Computed values

According to PBEsol (partly with r2SCAN force constants) + T-matrix and Boltzmann transport, sulfur replacing arsenic in cubic BAs (defects of charge +1 at 1 × 10²⁰ cm⁻³, no scattering by free electrons or holes) (remark: the same calculation in r2SCAN missed its lab check on dopants that give free carriers) has a phonon thermal conductivity at 200 K of 342 W m-1 K-1, a phonon thermal conductivity at 400 K of 204 W m-1 K-1 and a phonon thermal conductivity at 600 K of 153 W m-1 K-1.
At the PBEsol (partly with r2SCAN force constants) + T-matrix and Boltzmann transport level, oxygen replacing carbon in β-SiC (defects of charge +2 at 1 × 10²⁰ cm⁻³, no scattering by free electrons or holes) (remark: the same calculation in r2SCAN missed its lab check on dopants that give free carriers; the defect's scattering is probably a little low; may not be converged in the phonon mesh) shows a phonon thermal conductivity at 200 K of 434 W m-1 K-1, a phonon thermal conductivity at 400 K of 210 W m-1 K-1 and a phonon thermal conductivity at 600 K of 142 W m-1 K-1.
At the PBEsol (partly with r2SCAN force constants) + T-matrix and Boltzmann transport level, hafnium replacing gallium in corundum-type Ga₂O₃ (charge state +1, free-carrier scattering neglected, defect concentration 1 × 10²⁰ cm⁻³, directionally averaged) (remark: the same calculation in r2SCAN missed its lab check on dopants that give free carriers; the defect's scattering is probably a little low) shows a phonon thermal conductivity at 200 K of 20.1 W m-1 K-1, a phonon thermal conductivity at 400 K of 9.62 W m-1 K-1 and a phonon thermal conductivity at 600 K of 6.53 W m-1 K-1.
According to r2SCAN + T-matrix and Boltzmann transport, interstitial zinc in α-Al₂O₃ (charge state +2, free-carrier scattering neglected, defect concentration 1 × 10²⁰ cm⁻³, directionally averaged) (remark: this method missed its lab check on dopants that give free carriers; the defect's scattering is probably a little low) has a phonon thermal conductivity at 200 K of 48.1 W m-1 K-1, a phonon thermal conductivity at 400 K of 21.7 W m-1 K-1 and a phonon thermal conductivity at 600 K of 14.9 W m-1 K-1.
At the HSE06 (partly with r2SCAN force constants) + T-matrix and Boltzmann transport level, interstitial silicon in w-AlN (charge state +2, free-carrier scattering neglected, defect concentration 1 × 10²⁰ cm⁻³, directionally averaged) (remark: the same calculation in r2SCAN missed its lab check on dopants that give free carriers; the defect's scattering is probably a little low; rough, as a distortion around the defect is nearly unstable) shows a phonon thermal conductivity at 200 K of 149 W m-1 K-1, a phonon thermal conductivity at 400 K of 93.0 W m-1 K-1 and a phonon thermal conductivity at 600 K of 69.4 W m-1 K-1.
At the PBEsol (partly with r2SCAN force constants) + T-matrix and Boltzmann transport level, boron replacing indium in GaInZnO₄ [R3m, no. 160] (direction-averaged, ordered structural model, 1×10²⁰ neutral defects per cm³, boron displaced from the lattice site on relaxation, like an interstitial with an adjacent vacancy) (remark: the same calculation in r2SCAN missed its lab check; the real, disordered material conducts heat much less well) shows a phonon thermal conductivity at 200 K of 24.0 W m-1 K-1, a phonon thermal conductivity at 400 K of 12.1 W m-1 K-1 and a phonon thermal conductivity at 600 K of 8.21 W m-1 K-1.
According to HSE06 (partly with r2SCAN force constants) + T-matrix and Boltzmann transport, tin replacing boron in c-BN (defects of charge +1 at 1 × 10²⁰ cm⁻³, no scattering by free electrons or holes) (remark: the same calculation in r2SCAN missed its lab check on dopants that give free carriers; the defect's scattering is probably a little low; from a small supercell, whose images affect the defect strongly) has a phonon thermal conductivity at 200 K of 396 W m-1 K-1, a phonon thermal conductivity at 400 K of 305 W m-1 K-1 and a phonon thermal conductivity at 600 K of 270 W m-1 K-1.
According to PBEsol (partly with r2SCAN force constants) + T-matrix and Boltzmann transport, O on Si's site in diamond cubic Si [Fd-3m] (charge -1, 1 unpaired electron, O relaxed off the site, like an interstitial beside a vacancy, no free-carrier scattering, 1e20 defects/cm³) (remark: the same calculation in r2SCAN missed its lab check on dopants that give free carriers; leaves out scattering by the defect's spin or reorientation; from a small supercell, whose images affect the defect strongly; rough, as an atom is too loosely held to be harmonic; sensitive to a small gap between the defect's levels) has a phonon thermal conductivity at 200 K of 63.0 W m-1 K-1, a phonon thermal conductivity at 400 K of 37.0 W m-1 K-1 and a phonon thermal conductivity at 600 K of 27.2 W m-1 K-1.
At the HSE06 (partly with r2SCAN force constants) + T-matrix and Boltzmann transport level, interstitial arsenic in cubic diamond (C) (net charge +2, 1 unpaired e⁻, 1E20 defects/cc, free-carrier scattering omitted) (remark: the same calculation in r2SCAN missed its lab check on dopants that give free carriers; leaves out scattering by the defect's spin or reorientation; from a small supercell, whose images affect the defect strongly) shows a phonon thermal conductivity at 200 K of 718 W m-1 K-1, a phonon thermal conductivity at 400 K of 372 W m-1 K-1 and a phonon thermal conductivity at 600 K of 341 W m-1 K-1.
At the r2SCAN + T-matrix and Boltzmann transport level, beryllium replacing boron in zinc-blende BP (defects of charge -1 at 1 × 10²⁰ cm⁻³, no scattering by free electrons or holes) (remark: this method missed its lab check on dopants that give free carriers) shows a phonon thermal conductivity at 200 K of 598 W m-1 K-1, a phonon thermal conductivity at 400 K of 247 W m-1 K-1 and a phonon thermal conductivity at 600 K of 159 W m-1 K-1.
According to PBEsol (partly with r2SCAN force constants) + T-matrix and Boltzmann transport, Cl on As's site in zinc-blende GaAs [F-43m] (neutral, Cl relaxed off the site, 1e20 defects/cm³) (remark: the same calculation in r2SCAN missed its lab check; rough, as an atom is too loosely held to be harmonic) has a phonon thermal conductivity at 200 K of 15.4 W m-1 K-1, a phonon thermal conductivity at 400 K of 9.96 W m-1 K-1 and a phonon thermal conductivity at 600 K of 7.51 W m-1 K-1.
At the PBEsol (partly with r2SCAN force constants) + T-matrix and Boltzmann transport level, a vacant P lattice site in B3 AlP (defects of charge +1 at 1 × 10²⁰ cm⁻³, no scattering by free electrons or holes) (remark: the same calculation in r2SCAN missed its lab check on dopants that give free carriers; the defect's scattering is probably a little low; a lower structure may have been missed; this charge state may not be the stable one; rough, as an atom is too loosely held to be harmonic) shows a phonon thermal conductivity at 200 K of 38.4 W m-1 K-1, a phonon thermal conductivity at 400 K of 23.4 W m-1 K-1 and a phonon thermal conductivity at 600 K of 17.2 W m-1 K-1.
At the HSE06 (partly with r2SCAN force constants) + T-matrix and Boltzmann transport level, fluorine replacing oxygen in rutile SnO₂ (charge state +1, free-carrier scattering neglected, defect concentration 1 × 10²⁰ cm⁻³, directionally averaged) (remark: the same calculation in r2SCAN missed its lab check on dopants that give free carriers; the defect's scattering is probably a little low) shows a phonon thermal conductivity at 200 K of 70.2 W m-1 K-1, a phonon thermal conductivity at 400 K of 31.4 W m-1 K-1 and a phonon thermal conductivity at 600 K of 20.1 W m-1 K-1.
At the HSE06 (partly with r2SCAN force constants) + T-matrix and Boltzmann transport level, gold replacing indium in zinc-blende InP (defects of charge -2 at 1 × 10²⁰ cm⁻³, no scattering by free electrons or holes) (remark: the same calculation in r2SCAN missed its lab check on dopants that give free carriers; the defect's scattering is probably a little low) shows a phonon thermal conductivity at 200 K of 32.7 W m-1 K-1, a phonon thermal conductivity at 400 K of 19.3 W m-1 K-1 and a phonon thermal conductivity at 600 K of 13.7 W m-1 K-1.
At the r2SCAN + T-matrix and Boltzmann transport level, Sr on Mg's site in MgO [Fm-3m] (neutral, 1e20 defects/cm³) (remark: this method missed its lab check) shows a phonon thermal conductivity at 200 K of 57.0 W m-1 K-1, a phonon thermal conductivity at 400 K of 30.2 W m-1 K-1 and a phonon thermal conductivity at 600 K of 20.2 W m-1 K-1.
At the r2SCAN + T-matrix and Boltzmann transport level, oxygen replacing germanium in zinc-blende GeSi (ordered model, charge state 0, off-center O after relaxation, akin to a vacancy–interstitial complex, defect density 1e20 cm^-3) (remark: this method missed its lab check; the real, disordered material conducts heat much less well) shows a phonon thermal conductivity at 200 K of 41.5 W m-1 K-1, a phonon thermal conductivity at 400 K of 25.8 W m-1 K-1 and a phonon thermal conductivity at 600 K of 20.3 W m-1 K-1.